DFT results

trigonal HfZrVN3 (space group P3m1) by PET-OMat-S (machine-learned potential) (remark: without LO-TO splitting) -> highest zone-center phonon frequency 535 cm⁻¹
CuZnAl4 (space group I422) by PBEsol (remark: without LO-TO splitting) -> highest zone-center phonon frequency 315 cm⁻¹
orthorhombic MgNiF4 (space group Cmmm) by PBE (remark: without LO-TO splitting) -> highest zone-center phonon frequency 494 cm⁻¹
monoclinic ordered Sc0.8Al0.2N (space group C2/m) by PBE (remark: without LO-TO splitting) -> highest zone-center phonon frequency 640 cm⁻¹
orthorhombic Zr2NbCN2 (space group Imm2) by SevenNet-l3i5 (machine-learned potential) (remark: without LO-TO splitting) -> highest zone-center phonon frequency 574 cm⁻¹
rhombohedral MgScGaO4 (space group R3m) by MACE-MPA-0 (machine-learned potential) (remark: without LO-TO splitting) -> highest zone-center phonon frequency 618 cm⁻¹
monoclinic Ge2BiSbTe5 (space group Cm) by MACE-MPA-0 (machine-learned potential) (remark: without LO-TO splitting) -> highest zone-center phonon frequency 156 cm⁻¹
orthorhombic WMo2Si6 (space group C222) by PET-MAD-S 1.6 (machine-learned potential) (remark: without LO-TO splitting) -> highest zone-center phonon frequency 417 cm⁻¹